DFT results

HfSe₂ [P3̄m1], P-for-Se substitution (P_{Se}), under -1% of biaxial strain in the (0001) plane, 5.56% P by PBE+D3(BJ) -> calculated ε(lowest unoccupied) − ε(highest occupied) 0.000 eV
GaB₂P₃ [P2₁], Sn-for-Ga substitution (Sn_{Ga}), 1 in 4 by AM05 -> calculated ε(lowest unoccupied) − ε(highest occupied) 0.000 eV
ordered Al₀.₂₅Ga₀.₇₅Sb [P4̄3m], neutral Cu interstitial defect (Cuᵢ), 32-atom cell by PBE -> calculated ε(lowest unoccupied) − ε(highest occupied) 0.000 eV
NbP [I4₁md] by LDA -> calculated ε(lowest unoccupied) − ε(highest occupied) 0.031 eV